First-principles data

[HSE06 ΔSCF on r2SCAN+rVV10 geometries] HfO₂(1̄11) (monoclinic, hydroxylated, 2.3 terminal OH nm⁻² + 2.3 bridging OH nm⁻²), surface Hf atom (bonded to 6 O, and to Br of the adsorbate; 1.5 Å below the adsorbate-free surface's top heavy atom; one of 2 alike) beside intact adsorbed SiBr4, coverage 0.76 per nm² (remark: its lab check passed, but had no case like this; partly dissociated, with a bond stretched by over 18%; at best metastable, as a reacted form is lower; less sure for a transition metal in a compound): Hf 4f7/2 CLS relative to the substrate component = 0.31 eV
[HSE06 ΔSCF on r2SCAN+rVV10 geometries] Al₂O₃ (amorphous, 7.2 surface OH per nm²), Hf atom (bonded to 4 N, and to O of the surface) of intact adsorbed Hf(NEtMe)4, coverage 0.45 per nm² (remark: not checked against measurements; one small patch, and a learned potential made the glass; the surface is metastable, as it has a lower form; at best metastable, as a reacted form is lower; less sure for a transition metal in a compound): Hf 4f7/2 XPS chemical shift vs. Hf bonded to 4 N in TEMAHf vapor = 0.78 eV
[HSE06 ΔSCF on r2SCAN+rVV10 geometries] GaAs(110) (clean surface), Hf atom (bonded to 3 N and 5 C) of intact adsorbed HfCp(NMe2)3, coverage 0.74 per nm² (remark: not checked against measurements; less sure for a transition metal in a compound): Hf 4f7/2 binding energy shift with respect to Hf coordinated by 3 N and 5 C in gas-phase CpHf(NMe2)3 = 0.60 eV